Calculated properties

| compound | space group | case | functional | remark | result |
|---|---|---|---|---|---|
| orthorhombic PdCd$_{2}$Cu$_{2}$Au$_{2}$ | Pmm2, No. 25 | 1/1 SL | TASK | - | D(E) averaged from about 0.4 eV below to about 0.4 eV above E$_{F}$ 0.278 states/eV per atom |
| In | I4/mmm | - | hybrid DFT (HSE06) | - | D(E) averaged from about 0.4 eV below to about 0.4 eV above E$_{F}$ 0.385 states/eV per atom |
| Ag4Si2TeSSe4 | Cm | 1:1 superlattice | DFT (r2SCAN) | - | optical transition energy (median) 4.712 eV |
| monoclinic MgCdScN | P2/m, No. 10 | 3/3 SL | hybrid DFT (HSE06) | - | calculated band gap 0.00 eV |
| chalcopyrite ZnSiSb$_{2}$ | - | - | hybrid DFT (HSE06) | - | hole effective mass (harmonic mean over directions) 0.148 m0 |
| tetragonal NbRu$_{2}$Zn | P4/mmm, No. 123 | - | PET-MAD-S 1.6 (machine-learned potential) | - | formation enthalpy -0.32 eV atom⁻¹ |
| tetragonal ZrSnSe$_{2}$S$_{2}$ | P$\bar{4}$, No. 81 | 2/2 SL | DFT (PBEsol) | - | hole effective mass (harmonic mean over directions) 1.047 m0; G$_{H}$ 6.18 GPa; Hill-averaged Young's modulus 15.86 GPa; polycrystalline Poisson's ratio ν (Hill average) 0.284; polycrystalline longitudinal elastic wave velocity v$_{l}$ 2.236 km/s; polycrystalline shear wave velocity 1.229 km/s |
| ScSeF | P4/nmm | - | DFT (r2SCAN) | - | atomic volume 15.2 Å^3/atom |
| monoclinic YGaGe | P2/m, No. 10 | 1/1 SL | PET-OMAD-S (machine-learned potential) | - | atomic volume 21.1 Å^3/atom |
| Pt3PdCoNiSi3Ge3 | Pm | 1 + 1 superlattice | DFT (r2SCAN) | - | average distance between Si and its 6 nearest neighbours 2.504 Å; average distance between Ge and its 6 nearest neighbours 2.530 Å |
| monoclinic Mg$_{2}$SnGeO$_{6}$ | C2/m, No. 12 | 1/1 SL | SCAN | doubtful: it includes the strain energy of another functional's geometry | formation enthalpy -2.25 eV atom⁻¹ |
| trigonal CrMoP$_{2}$ | P$\bar{3}$m1, No. 164 | 3/3 SL | HSEsol | - | atomic volume 12.7 Å^3/atom |
| cubic MnNbCo$_{4}$ | F$\bar{4}$3m, No. 216 | 1/1 SL | RPA@PBEsol | doubtful: it includes the strain energy of another functional's geometry | formation enthalpy -0.13 eV atom⁻¹ |
| trigonal NiSnSb$_{2}$ | P3m1, No. 156 | - | hybrid DFT (HSE06) | - | calculated band gap 0.00 eV |
| MnCrB2 | P2/c | 2 + 2 superlattice | HSE12 | - | magnetic moment 1.01 μB/atom |
| B31 rhodium silicide | - | - | PBEsol+DMFT | - | largest screened d-shell local moment in the paramagnetic phase 0.059 μ_B; largest instantaneous d-shell magnetic moment 1.165 μ_B; ratio of the quasiparticle effective mass to the band mass 1.084 |